First-principles data

Q: What does HISS give for an O vacancy in the near-interface region of amorphous SiO2 on a single MoS2 layer (2.5 Å into the amorphous SiO2 from interface 1, total charge 0, reaction: among the atoms of Si-Si + a free H atom, a step that breaks S-H and Si-Si and forms Si-O and Si-H) (remark: one path at one site in one model; a more direct path may be much lower; may include a change elsewhere in the stack; more than one step, with one saddle converged; not checked against measurements)?
A: The energy of the transition state relative to the neutral site alone and a free H atom is 0.17 eV.

Task: estimate the LC-ωPBE result for an O vacancy near the monoclinic-HfO2(001)/amorphous-SiO2 interface (2.2 Å into the amorphous SiO2 from interface 1, total charge 0, reaction: among the atoms of Si-Si + a free H atom, a step that breaks Si-Si and Si-O and forms Si-H) (remark: one path at one site in one model; a more direct path may be much lower; not checked against measurements).
Answer: energy of the transition state relative to the neutral site alone and a free H atom 0.13 eV